With LDA, we obtain for Au8Sn (I4/mmm, #139) (remark: doubtful: it includes the strain energy of another functional's geometry) a heat of formation of 0.02 eV per atom.

With vdW-DF3-opt1, we obtain for MgZnNa2F6 (Fm-3m) a heat of formation of -2.93 eV per atom.

Calculations on Y2Sc2O (P4/mmm, #123) with MACE-MPA-0 (machine-learned potential) yield a heat of formation of -1.18 eV per atom.

With r²SCAN+D3(BJ), we obtain for Ir4Tl4AlB (C2/m, #12) a heat of formation of 0.01 eV per atom.

With WC, we obtain for K2AuAs (Cmcm, #63) (remark: doubtful: it includes the strain energy of another functional's geometry) a heat of formation of -0.49 eV per atom.

Calculations on In6NPSb4 (Pmm2) with PBEsol yield a heat of formation of 0.02 eV per atom.

With HSE06, we obtain for Zr4N2TeSe (P-6m2, #187) a heat of formation of -1.45 eV per atom.

With SevenNet-l3i5 (machine-learned potential), we obtain for HfRu3B (Pm-3m) a heat of formation of -0.55 eV per atom.